Computed values

We ran DFT-PBEsol on CSL Σ3 asymmetric tilt grain boundary (77-5)/(-1 -1 11), common axis [1-10], in fcc rhodium (remark: not checked against measurements) and found that its work of separation is 4.20 J/m².
We ran RPBE on CSL Σ3 asymmetric tilt grain boundary (44-5)/(-2-27), common axis [1-10], in fcc copper (remark: not checked against measurements) and found that its work of separation is 2.00 J/m².
We ran RPBE on the Σ9 (110) twist grain boundary in bcc W (remark: not checked against measurements) and found that its work of separation is 4.77 J/m².
We ran DFT-r2SCAN on the Mo-Mo contact between bcc (110) faces with interfacial B at 12.5 at/nm² (listed in order from bottom to top, close-packed rows aligned in plane) (remark: this method missed its lab check; an idealized interface) and found that its work of separation (at the weakest cut) is 5.25 J/m².
When the Σ25(710)[001] symmetric tilt GB in fcc Ir is calculated with RPBE (remark: not checked against measurements), the work of separation is 3.78 J/m².
We ran DFT-PBEsol on the Σ97 (940)[001] symmetric tilt grain boundary in fcc Al (remark: not checked against measurements) and found that its work of separation is 1.80 J/m².
When the Σ33 (441)[1-10] symmetric tilt grain boundary in rock-salt MgO is calculated with DFT-HSE06 (remark: not checked against measurements), the work of separation is 1.77 J/m².